gaseous TiCp(NH2)2⁻, anion of: diamido(cyclopentadienyl)titanium
functional: ωB97M-V//ωB97X-D3(BJ)
ground-state spin multiplicity: 3